a fit to the RPA's screening (on r2SCAN's bands) gives Ga5V4O16(PO4)·H2O (P1) a range-separation parameter of the model dielectric function of 1.22 Å⁻¹. DFT (r2SCAN) gives α-NaAlO2 (R-3m) a calculated electronic band gap of 5.9 eV. r2SCAN+rVV10 predicts that KVCl3 (P63/mmc) has a magnetic moment of 0.0 μB per atom. DFT (r2SCAN) gives a (110)-oriented surface of ZrP2 (I4/mcm) a workfunction of 5.5 eV. hybrid DFT (HSE06) gives Nb6Si2O11 (C2/m) a calculated minimum direct band gap of 0.39 eV. r2SCANh predicts that Ca15Sc(BO3)(SeO3)15 (P1) has an atomic volume of 14 Å3/atom. DFT (r2SCAN) predicts that ordered Ba0.5Sr0.5Ca2Ru4Si4 (P4/mmm) has a mass per unit volume of 5.45 g/cm³, an energy relative to competing phases of 21 meV atom⁻¹, a cohesive energy of 5.25 eV atom⁻¹ and an electronic DOS g(E_F) of 0.41 per eV per atom. r2SCAN+rVV10 predicts that PdPtSb2Se2 (Pca21) has a formation energy from the elements of -0.4 eV atom⁻¹. a learned potential, on a structure that the potential relaxed and DFT didn't gives K2BaB3CN2 (C2) a MLIP-relaxed volume (no DFT relaxation) of 25.30 Å3/atom, a formation energy from a machine-learning potential on its own relaxed structure without DFT relaxation of -0.647 eV atom⁻¹ and a ΔE_MLIP vs. competing phases (MLIP-relaxed, not DFT-relaxed) of 65 meV atom⁻¹. hybrid DFT (HSE06) gives LiDyOF2 (Cmcm) (remark: 4f levels left out) a calculated electronic band gap of 6.7 eV. DFT (r2SCAN) predicts that the (11-21) surface of NiCuBi2 (P-3m1) (no spin) has a surface energy per unit area of 0.7 J/m2. DFT (r2SCAN) gives Sc2ZrSi2 (P4/mbm) a largest local moment of 0.27 μ_B, a net magnetization of 0.00 T, an abs((N_↑ − N_↓)/(N_↑ + N_↓)) at E_F of 0.00 % and an energetic preference for ferromagnetism over the lowest-lying alternative ordering of -5 meV per magnetic atom. r2SCAN+rVV10 predicts that AcSCl (F-43m) has a shear modulus G of 24 GPa and an elastic modulus of 63 GPa. DFT (r2SCAN) predicts that the (110) surface of Heusler Co2ZrSn (Fm-3m) has a molecular NH3 adsorption energy (DFT, r2SCAN) of -1.16 eV. DFT (r2SCAN) gives a (01-12)-oriented surface of BaCaMgMoO6 (R3) a surface energy per unit area of 1.1 J/m2. r2SCAN+rVV10 gives the (111) surface of RbGaSe2 (C2/c) a surface energy per unit area of 0.4 J/m2. r2SCAN+U gives Sr3LaMnCrO8 (Amm2) a shear modulus G of 87 GPa and an elastic modulus of 219 GPa. DFT (r2SCAN) gives Nb14CrB30 (P6/mmm) (no spin) an atomic volume of 9 Å3/atom. DFT (r2SCAN) predicts that Mg2Pd7CdB2 (Cmmm) has a mass per unit volume of 8.73 g/cm³, an energy relative to competing phases of 62 meV atom⁻¹, a cohesive energy of 4.26 eV atom⁻¹ and an electronic DOS g(E_F) of 0.35 per eV per atom. DFT (r2SCAN) gives YCo2B2 (I4/mmm) a shear modulus G of 114 GPa and an elastic modulus of 275 GPa. r2SCAN+rVV10, against HSE06's band edges gives the point defect P(S) in CdZn2BeS4 (I-42m) an acceptor level above the VBM of 1.18 eV, a depth ΔE of the deepest defect level from the closer of E_c and E_v of 1.18 eV, an acceptor-related emission peak energy of 1.95 eV and a classical capture barrier of 2.40 eV. HSE06+D3 gives Sr19Ga2Sn19O40 (C2) a calculated electronic band gap of 0.4 eV. DFT (r2SCAN) predicts that Y2NiB10 (Pbam) has an incompressibility of 193 GPa. G0W0 with spin-orbit coupling predicts that arsenolite (As4O6) (Fd-3m) has a calculated electronic band gap of 6.6 eV. Experimentally, As4O6 (Fd-3m) has a band gap of 4.0 eV (senarmontite type).